Simulation summary

Hf5Ge3Si2O20 (I-4, tetragonal), H_i defect / r²SCAN / interstitial hydrogen binding energy -2.84 eV / lattice volume expansion due to a single hydrogen interstitial 8.0 Å³ / difference in total cell magnetic moment (with minus without one interstitial H atom) 1 μB
Sc2Co5NiB (I4mm, tetragonal), H_i defect / r²SCAN / interstitial hydrogen binding energy 0.27 eV / lattice volume expansion due to a single hydrogen interstitial 1.5 Å³ / difference in total cell magnetic moment (with minus without one interstitial H atom) -0.86 μB / net moment loss −ΔM on addition of one H atom 0.86 μB
Ta3CrC4 (R-3m, rhombohedral), H_i defect / r²SCAN (remark: in a cell of 24 atoms) / interstitial hydrogen binding energy -1.26 eV / lattice volume expansion due to a single hydrogen interstitial 3.3 Å³
NdScNi (Pnma, orthorhombic), H_i defect / BEEF-vdW (remark: 4f moments left out) / interstitial hydrogen binding energy 0.49 eV / lattice volume expansion due to a single hydrogen interstitial 2.7 Å³ / difference in total cell magnetic moment (with minus without one interstitial H atom) 0.00 μB
PtSnGe (P2_1/c, monoclinic), H_i defect / r²SCAN / interstitial hydrogen binding energy -0.35 eV / lattice volume expansion due to a single hydrogen interstitial 2.7 Å³ / difference in total cell magnetic moment (with minus without one interstitial H atom) 0.00 μB
Mn3Fe2Ge3 (P63/mcm), interstitial H / r²SCAN / interstitial hydrogen binding energy -0.24 eV / lattice volume expansion due to a single hydrogen interstitial -1.4 Å³ / difference in total cell magnetic moment (with minus without one interstitial H atom) -0.94 μB / net moment loss −ΔM on addition of one H atom 0.94 μB
Mo2Ge3Si (P4mm), interstitial H / r²SCAN / interstitial hydrogen binding energy -1.04 eV / lattice volume expansion due to a single hydrogen interstitial 3.1 Å³ / difference in total cell magnetic moment (with minus without one interstitial H atom) 0.00 μB
Y12ScMg45 (R-3m, rhombohedral), H_i defect / r²SCAN / interstitial hydrogen binding energy 0.85 eV / lattice volume expansion due to a single hydrogen interstitial 1.0 Å³ / difference in total cell magnetic moment (with minus without one interstitial H atom) 0.00 μB
FeCo2Si3 (Cmmm, orthorhombic), H_i defect / r²SCAN / interstitial hydrogen binding energy -1.66 eV / lattice volume expansion due to a single hydrogen interstitial 4.4 Å³ / difference in total cell magnetic moment (with minus without one interstitial H atom) 0.71 μB
ZnInSbTe (Pmn2_1, orthorhombic), H_i defect / r²SCAN / interstitial hydrogen binding energy -1.76 eV / lattice volume expansion due to a single hydrogen interstitial 23.5 Å³ / difference in total cell magnetic moment (with minus without one interstitial H atom) 0.00 μB
Hf2Ti5Al13 (P4/mmm, tetragonal), H_i defect / r²SCAN / interstitial hydrogen binding energy 0.86 eV / lattice volume expansion due to a single hydrogen interstitial 0.0 Å³ / difference in total cell magnetic moment (with minus without one interstitial H atom) 0.03 μB
TiZnGa2 (P4/mmm, tetragonal), H_i defect / BEEF-vdW (remark: in a cell of 8 atoms) / interstitial hydrogen binding energy -1.19 eV / lattice volume expansion due to a single hydrogen interstitial 4.3 Å³
Ca2Pt (Pnma, orthorhombic), H_i defect / r²SCAN / interstitial hydrogen binding energy 0.38 eV / lattice volume expansion due to a single hydrogen interstitial 1.6 Å³ / difference in total cell magnetic moment (with minus without one interstitial H atom) 0.00 μB
chrysoberyl-type beryllium chromite, H_i defect / r2SCAN+U / interstitial hydrogen binding energy -2.11 eV / lattice volume expansion due to a single hydrogen interstitial 7.7 Å³ / difference in total cell magnetic moment (with minus without one interstitial H atom) 1 μB
ScNi4In (F-43m, cubic), H_i defect / r²SCAN / interstitial hydrogen binding energy -0.05 eV / lattice volume expansion due to a single hydrogen interstitial 3.7 Å³ / difference in total cell magnetic moment (with minus without one interstitial H atom) 0.00 μB
HfCu2Si2 (I4/mmm, tetragonal), H_i defect / r²SCAN / interstitial hydrogen binding energy -1.57 eV / lattice volume expansion due to a single hydrogen interstitial 4.8 Å³ / difference in total cell magnetic moment (with minus without one interstitial H atom) 0.00 μB
Y2MgB4O10 (P2_1/c, monoclinic), H_i defect / r²SCAN / interstitial hydrogen binding energy -2.88 eV / lattice volume expansion due to a single hydrogen interstitial 2.0 Å³ / difference in total cell magnetic moment (with minus without one interstitial H atom) 1 μB
Pb4BiMn5Te10 (C2/m, monoclinic), H_i defect / r2SCAN+rVV10 / interstitial hydrogen binding energy -0.45 eV / lattice volume expansion due to a single hydrogen interstitial 11.6 Å³ / difference in total cell magnetic moment (with minus without one interstitial H atom) 0.47 μB
NiPdSi2 (P2_1/m, monoclinic), H_i defect / r²SCAN (remark: in a cell of 16 atoms) / interstitial hydrogen binding energy -0.97 eV / lattice volume expansion due to a single hydrogen interstitial 4.4 Å³
Sc6Ti21C26 (Fm-3m, cubic), H_i defect / PBEsol / interstitial hydrogen binding energy 1.63 eV / lattice volume expansion due to a single hydrogen interstitial -0.6 Å³ / difference in total cell magnetic moment (with minus without one interstitial H atom) -0.93 μB
VMo7Ge4Si12 (P4/mmm, tetragonal), H_i defect / r²SCAN / interstitial hydrogen binding energy -0.78 eV / lattice volume expansion due to a single hydrogen interstitial 2.9 Å³ / difference in total cell magnetic moment (with minus without one interstitial H atom) 0.00 μB
Ti6V7C12 (R-3, rhombohedral), H_i defect / r²SCAN / interstitial hydrogen binding energy 0.54 eV / lattice volume expansion due to a single hydrogen interstitial 0.5 Å³ / difference in total cell magnetic moment (with minus without one interstitial H atom) 0.00 μB
Ni6IrPd (Fm-3m, cubic), H_i defect / r²SCAN / interstitial hydrogen binding energy -0.21 eV / lattice volume expansion due to a single hydrogen interstitial 3.0 Å³ / difference in total cell magnetic moment (with minus without one interstitial H atom) -0.16 μB / net moment loss −ΔM on addition of one H atom 0.16 μB
LuNi3Rh3As4 (P-6m2, hexagonal), H_i defect / r²SCAN / interstitial hydrogen binding energy -0.92 eV / lattice volume expansion due to a single hydrogen interstitial 5.0 Å³ / difference in total cell magnetic moment (with minus without one interstitial H atom) 0.00 μB